When Cr on In's site in ZnInGaO4 [R3m] (ordered model, neutral, 3 unpaired electrons, averaged over directions) is calculated with r2SCAN + T-matrix and Boltzmann transport (remark: this method missed its lab check; leaves out scattering by the defect's spin or reorientation; the real, disordered material conducts heat much less well), the lattice thermal conductivity at 300 K (1e17 defects/cm³) is 24.8 W/(m K), the lattice thermal conductivity at 300 K (1e18 defects/cm³) is 24.7 W/(m K), the lattice thermal conductivity at 300 K (1e19 defects/cm³) is 24.6 W/(m K), the lattice thermal conductivity at 300 K (1e20 defects/cm³) is 23.3 W/(m K) and the lattice thermal conductivity at 300 K (1e21 defects/cm³) is 17.5 W/(m K).

We ran r2SCAN+rVV10 on the reaction O-H* + HfCp(OMe)3 → O-Hf(C5H5)(OMe)2* + MeOH (HfCp(OMe)3 = (cyclopentadienyl)trimethoxohafnium) at a full inhibitor layer of (dimethylamino)trimethylsilane (bound by SiMe3(NMe2) + H* → SiC3H9* + C2H7N; 2.8 per nm²) on amorphous SiO₂ with 4.1 OH/nm² (cell footprint 1.45 nm²) (remark: one patch of a glass that a learned potential made; the slab has a lower form) and found that its reacting H-O distance at the transition state (shorter of two) is 1.18 Å, its reacting H-O distance at the transition state (longer of two) is 1.21 Å, its reacting Hf-O distance at the transition state (shorter of two) is 2.16 Å and its reacting Hf-O distance at the transition state (longer of two) is 2.39 Å.

We ran r2SCAN+rVV10 on a Pbcn HfO₂ (111) slab in vacuum (5 cation layers) (planes indexed in a 4.9 × 5.7 × 5.2 Å lattice, strained by +1.5% along both in-plane axes, bare surfaces) (remark: not checked against measurements; the k-mesh can miss a band edge) and found that its electron affinity (from the bulk band edge, mean of both faces) is 2.52 eV.

We ran optB88-vdW//r2SCAN+rVV10 on the reaction Ru(EtCp)2 → C14H17Ru* + H* (by C-H scission, on the surface's metal atoms; Ru(EtCp)2 = bis(ethylcyclopentadienyl)ruthenium) on Ru(0001) with O adatoms occupying 25% of the hcp hollow sites in a (2×2) array (cell footprint 1.01 nm²) (remark: not checked against measurements) and found that its reaction energy (from the separated reactants to the adsorbed products, with the surface annealed) is -1.24 eV.

When RuCp2 adsorbed on Si(110), with one H on each top Si atom (molecular adsorption, coverage 0.80 nm⁻²) is calculated with HSE06-D3//r2SCAN+rVV10 (remark: not checked against measurements), the adsorption energy (negative if bound) is -0.50 eV.

When the reaction Rh(C2H4)2(Cp)* + H* → Rh(C2H4)2* + CpH* on Al/Rh-terminated RhAl(110) is calculated with r2SCAN+rVV10//rev-vdW-DF2 (remark: this method puts whole depositions too far uphill), the reaction energy (each species adsorbed separately) is -1.70 eV.

We ran DFT (r2SCAN) on an ordered alloy with Al on 1 of 4 Ga sites in GaAs [F-43m] (neutral Ga3AlAs4 cell of symmetry P-43m, in tension along [111], other stresses relaxed) and found that its distance between the Ga-As neighbours that the load stretches most (at 12.5% tensile strain) is 2.735 Å, its distance between the Ga-As neighbours that the load stretches most (at 15% tensile strain) is 2.827 Å, its distance between the Ga-As neighbours that the load stretches most (at 16.2% tensile strain) is 2.888 Å, its distance between the Ga-As neighbours that the load stretches most (at 16.9% tensile strain) is 2.911 Å and its distance between the Ga-As neighbours that the load stretches most (at 17.5% tensile strain) is 2.956 Å.